Q: What does PBE0 give for ordered Cs0.5Li0.5Cl (space group #129)?
A: The calculated direct gap E_g^dir is 7.36 eV, the volumetric mass density is 3.02 g cm⁻³ and the E_hull (compound itself excluded from the hull) is 13 meV per atom.

Q: What does r²SCAN+rVV10 give for PdIn2GeTe5 (space group #164)?
A: The volumetric mass density is 6.49 g cm⁻³, the E_hull (compound itself excluded from the hull) is 55 meV per atom, the crystal binding energy relative to isolated atoms is 3.23 eV/atom and the DOS at E_F is 0.21 per eV per atom.

Task: estimate the r²SCAN result for SrCaPd2O5 (space group #2).
Answer: net spin moment 0.00 μB/atom

Q: What does r²SCAN give for Co4Sn5 (space group #123) (remark: the magnetic order is undecided)?
A: The largest local moment is 1.22 μ_B, the magnetic polarization J is 0.00 T, the magnitude of the spin polarisation of the Fermi-level density of states is 0.00 % and the energy of the lowest non-ferromagnetic order relative to the ferromagnetic state is -7 meV per magnetic atom.

Task: estimate the r²SCAN result for NaFeAlH6 (space group #216).
Answer: shear modulus G 64 GPa and modulus of elasticity in tension 150 GPa

Task: estimate the HSE result for α-PbO2-type germanium(IV) oxide.
Answer: net spin moment 0.00 μB/atom

Q: What does r²SCAN+rVV10 give for AlZrMoS5 (space group #1)?
A: The volumetric mass density is 3.83 g cm⁻³, the E_hull (compound itself excluded from the hull) is 114 meV per atom, the crystal binding energy relative to isolated atoms is 5.14 eV/atom and the DOS at E_F is 0.17 per eV per atom.

Q: What does r²SCAN+rVV10 give for Zn4InP5 (space group #164)?
A: The volumetric mass density is 4.55 g cm⁻³, the E_hull (compound itself excluded from the hull) is 271 meV per atom, the crystal binding energy relative to isolated atoms is 2.73 eV/atom and the DOS at E_F is 0.38 per eV per atom.

Task: estimate the the RPA on the spins' coupling (on r²SCAN+U's orbitals) result for CsLiMn2P2 (space group #129).
Answer: E_AFM − E_FM (RPA) -403 meV per magnetic atom

Task: estimate the r²SCAN result for Al3B2 (space group #12).
Answer: volumetric mass density 2.66 g cm⁻³, E_hull (compound itself excluded from the hull) 36 meV per atom, crystal binding energy relative to isolated atoms 4.63 eV/atom and DOS at E_F 0.08 per eV per atom

Q: What does r²SCAN give for Sc3Ge2 (space group #160)?
A: The net spin moment is 0.00 μB/atom.

Q: What does r²SCAN give for Y4O5 (space group #2)?
A: The volumetric mass density is 4.80 g cm⁻³, the E_hull (compound itself excluded from the hull) is 67 meV per atom and the crystal binding energy relative to isolated atoms is 6.93 eV/atom.